Formula  Method  Interface energy per unit area [J/m^2]
Pt2Ge on ZnO(0001)  r2SCAN  1.02
TiCr₂/zinc selenide (110) Schottky contact  r2SCAN  0.72
platinum dialuminide/4H-SiC(0001) Schottky contact  r2SCAN  2.08
Nb₃Au₂/germanium(001) Schottky contact  r2SCAN  0.67
Ta on N-terminated diamond(001)  r2SCAN  1.49
Hf₅Ge₃/zinc oxide (000-1) Schottky contact  r2SCAN  -3.80
molybdenum/N-terminated diamond(001) Schottky contact  r2SCAN  2.80
Ti3AlC2 on AlN(10-10)  r2SCAN  0.77
Zr₆FeAl₂/InAlAs₂(001) Schottky contact  r2SCAN  -0.35
ScPt/In₂AsP(110) Schottky contact  r2SCAN  0.10
LaGa₂/aluminum nitride (0001) Schottky contact  r2SCAN  1.71
niobium digermanide/aluminum nitride (000-1) Schottky contact  r2SCAN  2.56